Simulation summary

Formula, Symmetry, Functional, Calculated energy band gap [eV]
TlNi2S3, P-3m1, r²SCAN, 0.5